DFT results

formula; space group; theory; result
Pb2AuI7; #2; r2SCAN+rVV10; "elastic constant (C44) 10.0 GPa; elastic constant (C55) 7.9 GPa; elastic constant (C66) 11.3 GPa; elastic constant (C14) -2.1 GPa; elastic constant (C15) -3.1 GPa; elastic constant (C16) 0.3 GPa"
Y7Co2Te2; #44; DFT-r2SCAN; "elastic constant (C11) 106 GPa; elastic constant (C12) 37.0 GPa; elastic constant (C13) 38.3 GPa; elastic constant (C22) 101 GPa; elastic constant (C23) 38.5 GPa; elastic constant (C33) 92.9 GPa"
Ni6GaSi; #123; DFT-r2SCAN; "elastic constant (C11) 322 GPa; elastic constant (C12) 170 GPa; elastic constant (C13) 168 GPa; elastic constant (C33) 323 GPa; elastic constant (C44) 137 GPa; elastic constant (C66) 138 GPa"
MnPt3Se8; #166; r2SCAN+rVV10; "elastic constant (C11) 130 GPa; elastic constant (C12) 41.7 GPa; elastic constant (C13) 15.8 GPa; elastic constant (C33) 34.5 GPa; elastic constant (C44) 7.8 GPa; elastic constant (C14) 1.2 GPa"
C25H34O3; #1; r2SCAN+rVV10; "elastic constant (C24) -4.5 GPa; elastic constant (C25) 2.2 GPa; elastic constant (C26) 0.1 GPa; elastic constant (C34) -2.5 GPa; elastic constant (C35) 1.2 GPa; elastic constant (C36) -2.2 GPa"
ZnFe3(P2O7)2; #14; r2SCAN+U; elastic constant (C46) -9.0 GPa
Mo4Cr; #87; DFT-r2SCAN; elastic constant (C16) -33.2 GPa
Rb2Ni(SeO4)2·6H2O; #14; r2SCAN+U; elastic constant (C46) 0.3 GPa